Calculated properties

With r2SCAN, we obtain for tetragonal Mn2Sr2OSe2F2 in I4/mmm an electron DOS effective mass of 2.6 mₑ, an effective conduction band density of states (300 K) of 1.1e+20 cm^-3, an energy separation to the next conduction band of the same spin of 0.00 eV, an effective mass (holes) of 1.9 mₑ, a m*_DOS,h of 5.2 mₑ and a N_v at 300 K of 3e+20 cm^-3.
Calculations on rhombohedral ordered RbMg1.5Hg0.5F6 in R-3m with r2SCAN yield an electron DOS effective mass of 27 mₑ, an effective conduction band density of states (300 K) of 3.5e+21 cm^-3, an energy separation to the next conduction band of the same spin of 0.00 eV, an energy separation to the opposite-spin conduction band minimum of 4.73 eV, an effective mass (holes) of 5.2 mₑ and a m*_DOS,h of 9.0 mₑ.